AlN(10-10), with one NH2 on each top Al and one H on each top N, reaction N-AlMe(OiPr)* + H → N-Al(OiPr)* + CH4 (ligand's removal by a hydrogen atom; following N-H* + AlMe2(OiPr) → N-AlMe(OiPr)* + CH4; the grafted Al is bonded to one N and one NH2 of the surface), 0.93 nm² cell | r²SCAN+rVV10 | Bader charge of the reacting Al atom at the transition state: 2.46 e | Bader charge of the reacting C atom at the transition state: -0.49 e | Bader charge of the reacting H atom at the transition state: -0.22 e